DFT results

1. Cl-covered Si(001)-2×1 with rebonded SB steps, reaction SiCl2(g) + Cl* → SiCl3* (insertion in a surface bond) at a surface Si atom that is rebonded to a step, slab model with a 4.73 nm² lateral cell: RPBE//r²SCAN+rVV10 (remark: not checked against measurements) activation barrier (from the adsorbed state) 0.49 eV, transition-state energy (relative to the separated reactants) 0.87 eV, reverse barrier 1.66 eV, overall barrier (largest rise from any state to a later one) 0.87 eV
2. α-cristobalite SiO2(101) with 4.9 Si-H per nm², etch step (*O)3SiH + HF(g) → (*O)2SiHF + *OH (HF breaking the Si-O back bond), simulation box with 1.63 nm² in-plane area: RPBE//r²SCAN+rVV10 (remark: r2SCAN+rVV10 missed its lab check on barriers) activation barrier (from the adsorbed state) 1.17 eV, transition-state energy (relative to the separated reactants) 1.12 eV, reverse barrier 0.61 eV